Computed values

| Formula | Symmetry | System | Theory | Remark | Surface energy σ [J/m2] |
|---|---|---|---|---|---|
| Cu₂As(100) surface | P4/nmm | film thickness 5.6 Å | DFT (PBE) | doubtful: it includes the strain energy of another functional's geometry | 0.80 |
| MoWGeSi₃(010) surface | Amm2 | film thickness 6.8 Å | RPBE | doubtful: it includes the strain energy of another functional's geometry | 1.96 |
| ZnMgSSe(112̄0) surface | P3m1 | film thickness 10.1 Å | DFT (r2SCAN) | - | 0.40 |
| C54 TiGe2 | Fddd | (010) surface, 4.3 Å film | DFT (PBE) | - | 1.36 |